First-principles data

| crystal | symmetry | system | functional | remark | result | experiment |
|---|---|---|---|---|---|---|
| Hf3ZrC3As | Pmmm | - | revPBE | - | density of states N(E) averaged over approximately E_F ± 0.2 eV 0.229 states/eV per atom | - |
| tetragonal Sr2SbVO6 | P4/mmm | - | PBEsol | - | V/N 12.6 A^3/atom | - |
| Zr2SC MAX phase | - | - | PBEsol | - | formation energy per atom -1.52 eV/atom | - |
| orthorhombic barium strontium titanium oxide (Ba2SrTi3O9) | Cmmm | - | r²SCAN | doubtful | harmonic average of the effective mass of holes over crystal directions 1.181 m_0 | - |
| tetragonal AgO4I | I-42m | - | LDA | - | calculated bandgap 0.00 eV | AgO4I (I41/a): optical gap = 1.69 eV (powder, direct, UV-vis diffuse reflectance) |
| HgGeF6 | P4/mmm | - | r²SCAN | doubtful: it includes the strain energy of another functional's geometry | formation energy per atom -1.93 eV/atom | - |
| HfTiO4 | P-4m2 | at 6 GPa | TPSS | doubtful | harmonic average of the effective mass of holes over crystal directions 1.165 m_0 | - |
| hexagonal magnesium telluride (MgTe) | P6_3/mmc | pressure: 4 GPa | GW (G₀W₀@PBE) | - | calculated smallest direct gap 1.693 eV | MgTe (zincblende, F-43m) at ambient pressure: band gap = 3.4 eV (direct, low temperature) |